formula & case & functional & shortest Si-Mo distance from the solute [Å] & Bader charge of the Si solute [e] & Voronoi volume of the Si solute [Å³] \\
\hline
Si solute atom at the Σ9 (114) symmetric tilt grain boundary about the [1-10] axis in body-centred cubic Mo & most stable site, solute coverage of 1 atom per 0.84 nm² & r2SCAN & 2.54 & -0.72 & 14.2 \\